Formula	Case	Functional	Remark	Ru 3d5/2 core-level shift with respect to the substrate line [eV]
bare RuAl(110) surface	Ru atom (bonded to 7 C, and to 2 Al of the surface) of intact adsorbed tricarbonyl(1,3-cyclohexadiene)ruthenium, coverage 1.00 per nm²	RPBE ΔSCF on r2SCAN+rVV10 geometries	its lab check passed, but had no case like this; less sure for a transition metal in a compound	1.57